Calculated properties

Compound & Symmetry & Case & experiment & Method & Remark & Result \\
\hline
Lu1 S1 & F-43m & - & - & revPBE & - & average DOS within approximately ±0.2 eV of the Fermi level 0.462 states/eV per atom; mean Fermi velocity ⟨v_F⟩ 6.205 10⁵ m/s \\
Si4 Ti3 V1 & Pmmm & - & - & r2SCAN meta-GGA & - & average DOS within approximately ±0.2 eV of the Fermi level 0.583 states/eV per atom \\
NiAs-type CrSb & P63/mmc & -1% uniaxial strain along [11-20] & unstrained CrSb (P63/mmc): ordered moment = 2.7 μB (for Cr, 298 K, neutron diffraction) & DFT-LDA & - & average DOS within approximately ±0.2 eV of the Fermi level 0.583 states/eV per atom; mean Fermi velocity ⟨v_F⟩ 4.572 10⁵ m/s; DOS spin polarization near E_F 29.56 %; maximum site-projected spin moment 2.979 μ_B \\
Cu1 O2 Tl1 & P4/mmm & P = 12 GPa, initial space group P4/mmm & - & DFT (PBE) & doubtful & average DOS within approximately ±0.2 eV of the Fermi level 0.326 states/eV per atom \\
Au2 Th1 & P6/mmm & 4.5 GPa & - & AM05 & - & average DOS within approximately ±0.2 eV of the Fermi level 0.583 states/eV per atom; mean Fermi velocity ⟨v_F⟩ 5.125 10⁵ m/s \\
theta-TaN & P-6m2 & +1.5% biaxial strain parallel to (0001) & - & DFT-LDA & - & average DOS within approximately ±0.2 eV of the Fermi level 0.044 states/eV per atom; energy relative to the unstrained structure 12.23 meV/atom; ⟨σ_∥⟩ (tension positive) 12.23 GPa \\
Co1 Mn1 Ni2 & Pmmm & - & - & DFT-LDA & - & average DOS within approximately ±0.2 eV of the Fermi level 1.412 states/eV per atom; mean Fermi velocity ⟨v_F⟩ 1.930 10⁵ m/s; DOS spin polarization near E_F 1.77 %; maximum site-projected spin moment 2.667 μ_B \\
Co2 Fe1 Ni1 & P4/mmm & +2% [100] uniaxial strain, lateral dimensions fixed & - & DFT-LDA & doubtful & average DOS within approximately ±0.2 eV of the Fermi level 1.055 states/eV per atom \\
Fe1 Li2 N6 Os1 & R-3 & - & - & DFT (PBE) & - & average DOS within approximately ±0.2 eV of the Fermi level 0.548 states/eV per atom; DOS spin polarization near E_F -43.37 %; maximum site-projected spin moment 1.295 μ_B \\
NaCl-type ScP & - & - & - & DFT (PBE) & - & average DOS within approximately ±0.2 eV of the Fermi level 0.127 states/eV per atom \\
Al2 Ni3 Ti3 & Pm & +2% (001) biaxial strain, out-of-plane dimension fixed & - & DFT (PBEsol) & - & average DOS within approximately ±0.2 eV of the Fermi level 0.926 states/eV per atom; energy relative to the unstrained structure 10.54 meV/atom; ⟨σ_∥⟩ (tension positive) 5.999 GPa \\
InGaSbBi & R3m & +3% biaxial strain in the (10-10) plane & - & rSCAN & - & average DOS within approximately ±0.2 eV of the Fermi level 0.088 states/eV per atom \\
ordered Mg0.5Zn0.5Te & R-3m & - & - & DFT (PBEsol) & - & average DOS within approximately ±0.2 eV of the Fermi level 0.278 states/eV per atom; mean Fermi velocity ⟨v_F⟩ 4.468 10⁵ m/s \\
Cd1 La2 O6 Si1 & P4/mmm & - & - & SCAN & doubtful & average DOS within approximately ±0.2 eV of the Fermi level 0.048 states/eV per atom \\
Sn3Al & P-6m2 & - & - & DFT (PBE) & - & average DOS within approximately ±0.2 eV of the Fermi level 0.551 states/eV per atom; mean Fermi velocity ⟨v_F⟩ 10.44 10⁵ m/s \\
Ga1 Ti2 & P6_3/mmc & 5 GPa & - & DFT-LDA & - & average DOS within approximately ±0.2 eV of the Fermi level 1.073 states/eV per atom \\